Simulation summary

Q: What does r²SCAN give for the neutral point defect N_i in tetragonal CaCu2Al2 (P4/nmm, #129) (pure-element reservoirs, 30-atom supercell)?
A: The defect formation energy is -0.48 eV.

Task: estimate the r2SCAN+rVV10 result for the point defect Li_In in thortveitite-type In2Si2O7 (on 1 of 6 sublattice sites) (remark: doubtful: it includes the strain energy of another functional's geometry).
Answer: energy of substitution 4.71 eV

Q: What does PBEsol give for Ni4InSn6 (I-42m)?
A: The bulk modulus is 94 GPa.

Task: estimate the PBEsol result for the point defect Zn_Al in rhombohedral Ca2Rh3Al (R-3m, #166) (on 1 of 4 sublattice sites).
Answer: energy of substitution 0.87 eV